{"compound": "rhombohedral ZnInGaO4 (indium gallium zinc oxide)", "space_group": "R3m, No. 160", "system": "substitutional lanthanum impurity at the indium site (La(In)), ordered structure, neutral defects at 1 × 10²⁰ cm⁻³, 300 K, RTA", "method": "PBEsol (partly with r2SCAN force constants) + T-matrix and Boltzmann transport", "remark": "the same calculation in r2SCAN missed its lab check; the real, disordered material conducts heat much less well", "MFP below which phonons contribute 50% of the lattice thermal conductivity [nm]": 190}